Computed values

We ran HSE06 on K2PbSSe(0 1 0) (No. 11) (4.3 Å film) and found that its electron affinity χ is 1.5 eV.

When the (11-20) surface of KICl2 (P63/mmc) (10.0 Å film) is calculated with HSE06, the electron affinity χ is 3.4 eV.

When a sheet of Bi2STeI2 is calculated with HSE06 (remark: doubtful), the electron affinity χ is 4.6 eV.

We ran HISS on the (11-20) surface of Mg2SeTe (P3m1) (8.8 Å film) and found that its electron affinity χ is 3.0 eV.

When the (100) surface of K2CdSiTe4 (I-42m) (8.5 Å film) is calculated with HSE06, the electron affinity χ is 3.4 eV.

When a 2D sheet of In5Ga3Te2Se6 (No. 8) (2 layers) is calculated with rVV10, the electron affinity χ is 4.8 eV.

We ran WC on a (010) film of Mg2BN2Br (about 10 Å thick) and found that its electron affinity χ is 2.7 eV.

When SnSi3C2Ge2(1 1 0) (No. 42) (9.8 Å film) is calculated with PBEsol, the electron affinity χ is 4.5 eV.

When the (11-20) surface of Li3CuCl4 (R3m) (5.7 Å film) is calculated with HSE06, the electron affinity χ is 1.9 eV.

When Mg2Cd2HgTe5(1 0 0) (No. 44) (4.6 Å film) is calculated with r2SCAN, the electron affinity χ is 3.3 eV.

When a 2D sheet of ZrTi2SnSe8 (No. 10) (1 layer) is calculated with r2SCAN+D3(BJ), the electron affinity χ is 5.8 eV.

We ran r2SCAN on Pb4CdS5(0 0 1) (No. 87) (5.9 Å film) and found that its electron affinity χ is 2.7 eV.

When a sheet of Sr2CaI6 (C2/m) (2 layers) is calculated with LDA, the electron affinity χ is 3.1 eV.

When PdNiF6(11-20) (No. 148) (9.8 Å film) is calculated with PBEsol, the electron affinity χ is 7.9 eV.

We ran r2SCAN on the (010) surface of Y2LuScO6 (P21/c) (8.2 Å film) and found that its electron affinity χ is 2.0 eV.

We ran HSE06 on the (100) surface of LiAgSO4 (I-4) (10.1 Å film) and found that its electron affinity χ is 3.2 eV.

When TmVO4(1 0 0) (No. 141) (7.1 Å film) is calculated with HSE06, the electron affinity χ is 3.8 eV.

We ran PBEsol on a sheet of PtS2 and found that its electron affinity χ is 4.5 eV.

When the (11-20) surface of La2ZnPtO6 (R-3) (8.5 Å film) is calculated with WC, the electron affinity χ is 4.6 eV.

When ordered Hg0.5Mg0.5Te(11-20) (No. 160) (6.9 Å film) is calculated with r2SCAN, the electron affinity χ is 3.9 eV.

When RbAgH2Br4(0 1 0) (No. 23) (4.0 Å film) is calculated with r2SCAN, the electron affinity χ is 2.2 eV.

When a 2D sheet of SnPt3S8 (No. 10) (1 layer) is calculated with LDA, the electron affinity χ is 5.0 eV.

When ordered Ga0.5In0.5As(1 1 0) (No. 26) (10.7 Å film) is calculated with PBEsol, the electron affinity χ is 4.2 eV.

When a sheet of InTe (R-3m) (1 layer) is calculated with optB86b-vdW, the electron affinity χ is 4.2 eV.

We ran r2SCAN on the (010) surface of CdHg4ZnS6 (Cm) (6.1 Å film) and found that its electron affinity χ is 4.4 eV.

When the (010) surface of KTlCdSnTe4 (I222) (12.6 Å film) is calculated with HSE06, the electron affinity χ is 4.0 eV.

We ran PBEsol on a 2D sheet of CrPO5 and found that its electron affinity χ is 5.5 eV.

When a sheet of Hf2ZrS3Se3 (P31m) (3 layers) is calculated with optB86b-vdW, the electron affinity χ is 5.3 eV.

When a neutral arsenic antisite on the antimony site (3-fold site) in a sheet of Sb3AsS6 (40-atom cell) is calculated with HSE06 (remark: doubtful), the electron affinity χ is 4.3 eV.

We ran LAK on Li2CaBr4(1 1 0) (No. 12) (8.1 Å film) and found that its electron affinity χ is 2.4 eV.

We ran HSE06 on Ag2GeSTe2(0 1 0) (No. 36) (10.9 Å film) and found that its electron affinity χ is 4.4 eV.

We ran rVV10 on a 2D sheet of At (No. 64) (2 layers) and found that its electron affinity χ is 5.2 eV.